Simulation summary

AuLaS₂ (C2/m, no. 12); r2SCAN+D3(BJ); ΔE_f -1.6 eV per atom
NdAgSn (P63mc); PBEsol; ΔE_f -0.6 eV per atom